Calculated properties

We ran GGA-PBEsol on the band of the O-H stretch of hydrogen-bonded OH bonded to two Hf (the lower in wavenumber of 2 such; one mode per cell) at the reacting site after the step O-H* + Si2Cl6 → O-Si(SiCl3)Cl2* + HCl (SiCl3 = trichlorosilyl) on hydroxylated m-HfO2(-111) with 2.3 terminal and 2.3 bridging OH groups per nm² (in-plane cell area of 1.3 nm²) (remark: such values missed their lab check in r2SCAN+rVV10; the product may have lower forms) and found that its harmonic frequency ω is 2774 1/cm.
We ran DD-r2SCAN on a B interstitial defect in α-quartz silicon(IV) oxide (overall spin moment 0 μB when the defect charge is +1, 1 μB when it is 0, metastable arrangement when it is +1) (remark: one charge is never the lowest (negative U); such barriers missed their lab check, and real ones can be far lower) and found that its Marcus-theory energy barrier to electron capture, initial charge +1 is 1.01 eV.